Calculated properties

When the (100) facet of SrTe₂ (strontium telluride) (space group #140) (3.5 Å thick) is calculated with PBEsol+D3, the calculated bandgap is 0.73 eV.

When In substituting for Au in PdAuO2 (space group P63/mmc) (1 in 8) is calculated with PBEsol, the energy of substitution is -1.11 eV.

When MgMnBi₂S₄Br₂ (space group #12) is calculated with TASK (remark: not the ground state; doubtful), the conduction-band effective mass is 0.52 m_0.

We ran r2SCAN+rVV10 on Te substituting for Cl in Rb₂KRhCl₆ (rubidium potassium rhodium chloride) (space group #164) (1 out of 18) and found that its energy of substitution is 2.80 eV.

We ran HSE06 on Au substituting for Ga in α-CuGaO₂ (7.69% Au doping) and found that its a-axis length is 3.006 angstrom, its lattice parameter c is 17.15 angstrom, its average distance from the impurity site to the 6 nearest atoms is 2.168 angstrom and its ΔV/V (per-atom volumes) is 1.854 %.

We ran r2SCAN+SOC on Sn substituting for Ge (site 1 of 2) in Ge₃Si₅ (space group #121) (1 out of 24) (remark: doubtful: it includes the strain energy of another functional's geometry) and found that its energy of substitution is 0.51 eV.

We ran HSE06 on the (110) facet of Sn₂SSe₂Te (space group #44) (5.4 Å thick) (remark: doubtful: it includes the strain energy of another functional's geometry) and found that its specific surface energy is 0.20 J/m^2.

When In substituting for Bi in Ba₄ScBi₃O₁₂ (barium scandium bismuth oxide) (space group #229) (1 out of 6) is calculated with HSE06 (remark: doubtful: the cells may differ in a second way, such as a distortion that only some of them made, so their differences needn't come from the stated change), the density of electronic states g(E) within roughly 0.4 eV on either side of the Fermi level is 0.008 states/eV per atom.

We ran LDA on a neutral Zn antisite on the Ni site in ScNi₂Zn intermetallic (space group #123) (32 atoms per supercell) and found that its density of electronic states g(E) within roughly 0.4 eV on either side of the Fermi level is 0.475 states/eV per atom.

We ran r²SCAN on the (110) facet of Ti₅WCo₄ intermetallic (space group #123) (8.5 Å thick) and found that its specific surface energy is 2.16 J/m^2.

We ran HSE06 on MoSi2 (space group Pnma) and found that its density of electronic states g(E) within roughly 0.4 eV on either side of the Fermi level is 0.065 states/eV per atom.

We ran PBEsol on the (100) facet of BaSrW₂O₈ (barium strontium tungsten oxide) (space group #119) (11.8 Å thick) and found that its specific surface energy is 0.28 J/m^2.

We ran BEEF-vdW on Ni₈B₃C (space group #89) and found that its density of electronic states g(E) within roughly 0.4 eV on either side of the Fermi level is 0.662 states/eV per atom.

We ran r²SCAN on a (100) film of Zr2PdNi2 (about 10 Å thick (on the ordered crystal's own axes), with Cu for the outermost Ni) and found that its density of electronic states g(E) within roughly 0.2 eV on either side of the Fermi level is 0.700 states/eV per atom.

When a (111) slab of Cu₂P (copper phosphide) (thickness ≈ 12 Å) is calculated with LDA, the electron work function is 5.00 eV.

When Al substituting for Ga in AgCd2GaSe4 (space group I-42m) (1 in 5) is calculated with r2SCAN+D3(BJ), the energy of substitution is -0.80 eV.